Calculated properties

When the reaction [C2H2N3]* + HfCl4 → Cl* + [C2H2N3]HfCl3* at a full inhibitor layer of 1,2,4-triazole (bound by triazole + OH* → C2H2N3* + H2O; 4.2 per nm²) on amorphous HfO2 with 6.7 OH/nm² (1.19 nm² cell, gas at 10 Pa) is calculated with transition-state theory on rev-vdW-DF2//r2SCAN+rVV10 (remark: not checked against measurements; from a constrained structure, not a true saddle; one patch of a glass that a learned potential made; with estimated vibrations), the activation energy for reaction out of the adsorbed state from the Arrhenius equation at 250 °C is 0.46 eV, the log10 of the rate constant from the adsorbed state in s⁻¹ at 250 °C is 8.7, the decadic logarithm of the reverse reaction rate constant, k in s⁻¹, at 250 °C is 8.8 and the log10 of the forward rate per site in s⁻¹ at 250 °C, ignoring the reverse reaction is 4.1. When the reaction C3H9OSi* + H2O → C3H10OSi + OH* at a full inhibitor layer of (dimethylamino)trimethylsilane (bound by SiMe3(NMe2) + H* → SiC3H9* + C2H7N; 2.5 per nm²) on disordered RuO2 layer on Ru(0001), with 3.8 OH per nm² (a model of ruthenium's native oxide) (1.57 nm² cell, gas at 10 Pa) is calculated with transition-state theory on optB88-vdW//r2SCAN+rVV10 (remark: r2SCAN+rVV10 missed its lab check on layers' densities and losses; a higher saddle may lie on the way; a structure isn't fully relaxed; its electronic state is in doubt; one patch of a glass that a learned potential made), the decadic logarithm of the reverse reaction rate constant, k in s⁻¹, at 250 °C is 12.5. We ran transition-state theory on HSE06-D3(BJ)//r2SCAN+rVV10 on the reaction [C4H9S]* + HfCl4 → Cl* + [C4H9S]HfCl3 at a full inhibitor layer of butanethiol (bound by BuSH + OH* → C4H9S* + H2O; 5.8 per nm²), less one molecule per cell, on (0001) facet of hexagonal La2O3 bearing 10.0 hydroxyl (OH) groups per square nanometer (1.20 nm² cell, gas at 10 Pa) (remark: not checked against measurements; from a constrained structure, not a true saddle; other bonds change too; the slab has a lower form; the surface has many forms, and lower ones may exist; the true top may be higher; with estimated vibrations) and found that its log10 of the rate constant from the adsorbed state in s⁻¹ at 250 °C is 3.3. We ran transition-state theory on rev-vdW-DF2//r2SCAN+rVV10 on the reaction [C4H9S]* + Hf(OtBu)4 → OtBu* + [C4H9S]Hf(OtBu)3 (Hf(OtBu)4 = tetrakis(tert-butoxo)hafnium) at a full inhibitor layer of butanethiol (bound by BuSH → C4H9S* + ½ H2; 6.1 per nm²), less one molecule per cell, on bare W(110) (1.48 nm² cell, gas at 10 Pa) (remark: not checked against measurements; from a constrained structure, not a true saddle; the final products' energy is unknown; the reference layer relaxed to a lower form; with estimated vibrations) and found that its log10 of the site-normalised net rate (s⁻¹) at 150 °C, parallel reactions not considered is -103.7, its log10 of the site-normalised net rate (s⁻¹) at 250 °C, parallel reactions not considered is -85.3 and its log10 of the site-normalised net rate (s⁻¹) at 350 °C, parallel reactions not considered is -72.7.